beta-OsP4(0 0 1) surface, 18.7 Å slab
functional: GGA-PBEsol
calculated band gap: 0.41 eV
experimental value: bulk OsP4 (h, triclinic, P-1): band gap = 0.6 eV (powder, 450 to 500 K, thermal gap, twice the resistivity activation energy, resistivity vs temperature)

B6 Lu1 Mg1 Sc1 (space group P-6m2)
functional: HSE03
calculated band gap: 0.00 eV

Ba2Cu3BiO6 (space group P4/mmm), (101) surface, 11.0 Å film
functional: r²SCAN
calculated band gap: 0.00 eV

Bi2 P2 S1 Te1 (space group Pmn2_1)
functional: r²SCAN
calculated band gap: 0.00 eV

Ca1 Pt1 Zn3, (110)-oriented film, ~10 Å slab cut parallel to {112} of the tetragonal parent structure, with Ba occupying the outermost Ca sites
functional: GGA-PBEsol
calculated band gap: 0.00 eV

C6 Hf5 Ta1, (010)-oriented film, ~15 Å thick ({110} of the parent cubic lattice), outermost C replaced by B
functional: HSE
calculated band gap: 0.00 eV

ScHf2Zr4 (space group R-3m)
functional: HSE
calculated band gap: 0.00 eV

Pd5 Zn1 (space group P-62m)
functional: LDA
calculated band gap: 0.00 eV

Mg2Y3Sc, (101) film, about 14 Å thick ({301} on the underlying tetragonal axes), with Ca for the outermost Mg
functional: HSE
calculated band gap: 0.00 eV

Na3LiMn2Br4Cl4 (space group Pm)
functional: GGA-PBEsol
calculated band gap: 1.81 eV

Mg1 Sb1 Zr1, (100)-oriented film, approximately 11 Å thick, indexed in the ordered unit cell, with Cd on the outermost Mg sites
functional: HSEsol
calculated band gap: 0.00 eV

K2 Na1 Nb1 O4(1 0 0) surface (space group I-4), 8.6 Å slab
functional: BEEF-vdW
calculated band gap: 2.85 eV

Ag3Cu (space group P-6m2)
functional: LDA
calculated band gap: 0.00 eV

Co1 F2 O6 S2 (space group P-3), nanosheet, layer count 1
functional: PBEsol+DMFT
calculated band gap: 4.88 eV

Ca8 Mg2 Rh1 (space group C2/m)
functional: HSE
calculated band gap: 0.00 eV

Pt2 Ru1 (space group I4/mmm)
functional: HSE
calculated band gap: 0.00 eV